{"formula": "CrNbTe4", "sg": "P2/m", "xc": "rev-vdW-DF2", "density of states within about 0.2 eV of the Fermi level [states/eV per atom]": 0.512, "spin polarisation near the Fermi level [%]": -7.06, "largest spin moment on one atom [μB]": 2.575}
{"formula": "Pt4Se7Te", "sg": "Cm", "xc": "optB88-vdW", "remark": "doubtful: it relaxed to a cell whose proportions differ from the given one's by over 8%", "volume [Å³/atom]": 22.9}
{"formula": "chalcopyrite AgGaS2", "sg": "I-42d", "case": "at 4 GPa", "xc": "PBEsol", "lattice constant a [Å]": 5.577, "lattice constant c [Å]": 10.26, "density [g/cm³]": 5.030, "mean distance to the nearest neighbour [Å]": 2.307, "shortest distance from Ag to its first shell of neighbours [Å]": 2.456, "longest distance from Ag to its first shell of neighbours [Å]": 2.456, "observed": "AgGaS2 (I-42d) at ambient pressure: a = 5.755 Å; AgGaS2 (chalcopyrite, I-42d) at ambient pressure: density 4.7 g/cm³ (298 K)"}
{"formula": "MnRhAg2", "sg": "#225", "case": "at a pressure of 3 GPa", "xc": "PBE", "net moment [μB/atom]": 1.16}
{"formula": "Ti4HgPbC2", "sg": "#187", "case": "+1% biaxial strain parallel to (11-20), zero out-of-plane strain", "xc": "r²SCAN+rVV10", "density of states within about 0.2 eV of the Fermi level [states/eV per atom]": 0.360}
{"formula": "Cd4Mg3ZnTe8", "sg": "#119", "case": "at a pressure of 1.5 GPa", "xc": "mBJ", "hole mass (harmonic mean over directions) [m_e]": 0.384}
{"formula": "Au3In3N2Sb2", "sg": "#99", "case": "at a pressure of 1 GPa", "xc": "RPBE", "volume [Å³/atom]": 21.9}
{"formula": "Ga2Se3", "sg": "#178", "xc": "PBEsol", "density [g/cm³]": 5.080, "mean distance to the nearest neighbour [Å]": 2.390, "lattice constant a [Å]": 6.671, "lattice constant c [Å]": 19.15, "mean distance from the Ga site to its first shell of neighbours [Å]": 2.536}
{"formula": "AlB5N6", "sg": "#156", "xc": "r2SCAN", "density of states within about 0.4 eV of the Fermi level [states/eV per atom]": 0.114}
{"formula": "HgBe5Te6", "sg": "#8", "xc": "WC", "calculated band gap [eV]": 1.64}
{"formula": "HgZnTe2", "sg": "#115", "case": "-1.5% [001] uniaxial strain", "xc": "PBE", "lattice constant a [Å]": 4.540, "lattice constant c [Å]": 6.336, "density [g/cm³]": 6.628, "mean distance to the nearest neighbour [Å]": 2.730, "shortest distance from Te to its first shell of neighbours [Å]": 2.690, "longest distance from Te to its first shell of neighbours [Å]": 2.851}
{"formula": "SnSi11", "sg": "#115", "case": "under biaxial strain of +1% in the (001) plane", "xc": "PET-OMat-S (machine-learned potential)", "energy relative to the unstrained cell [meV/atom]": 1.917, "mean in-plane stress, positive in tension [GPa]": 1.391}
{"formula": "Fe4Co3Ni", "sg": "Cmmm", "xc": "PBEsol", "density of states within about 0.2 eV of the Fermi level [states/eV per atom]": 1.015, "spin polarisation near the Fermi level [%]": -69.29, "largest spin moment on one atom [μB]": 2.749}
{"formula": "SnGeTe2", "sg": "#123", "xc": "r2SCAN", "volume [Å³/atom]": 29.5}
{"formula": "NbAsBr", "sg": "P3m1", "xc": "PBE+D3(BJ)", "density of states within about 0.2 eV of the Fermi level [states/eV per atom]": 0.708, "mean Fermi velocity [10⁵ m/s]": 3.644}
{"formula": "BaSrTi2O6", "sg": "#44", "xc": "PBEsol", "remark": "without LO-TO splitting", "top optical phonon [cm-1]": 793}